r2SCAN run on RbBa2IO6 [R-3, No. 148] finished: mean Bader charge (Rb) = 0.84 e, mean Bader charge (Ba) = 1.63 e, mean Bader charge (I) = 3.61 e, mean Bader charge (O) = -1.29 e
r2SCAN+rVV10 run on Ag3IBr6 [P21, No. 4] finished: field gradient Vzz (I) = -135 ×10²¹ V/m², field gradient's asymmetry (I) = 0.33, quadrupole coupling size (I) = 2249 MHz, highest NQR line (I) = 661 MHz